Computed values

Task: estimate the MACE-MPA-0+D3(BJ) (machine-learned potential) result for Li4SrB2O6 (space group P4_2/mnm, tetragonal).
Answer: enthalpy of formation -2.63 eV/atom